SevenNet-0 (machine-learned potential) predicts that Hf1 N3 Nb1 Ti1 [I4mm] (at p = 4.5 GPa) has a lowest optical phonon at the zone centre (negative if imaginary) of 86.89 cm⁻¹. r2SCAN+D3(BJ) predicts that NaCdP [F-43m] has a formation energy of -0.42 eV/atom.